## Fr(NH3)2NH2 (space group C2221)
HSE06 results
calculated band gap: 3.38 eV

## Cs4K3BaCl8 (space group R-3m)
r2SCAN+rVV10 results
mean interband ε2 from 800 to 2500 nm: 0.10

## CuLuCaSe3 (space group Cmcm)
r2SCAN results
mean Bader basin volume (Ca): 14.3 Å³
mean Bader basin volume (Lu): 14.2 Å³
mean Bader basin volume (Cu): 14.0 Å³
mean Bader basin volume (Se): 31.0 Å³

## Al6Ga3Ba2 (space group P-62m)
r2SCAN results
field gradient Vzz (Ba): 0.33 ×10²¹ V/m²
field gradient's asymmetry (Ba): 0.00
quadrupole coupling size (Ba): 1.90 MHz
highest NQR line (Ba): 0.949 MHz
field gradient Vzz (Ga): -1.10 ×10²¹ V/m²
field gradient's asymmetry (Ga): 0.56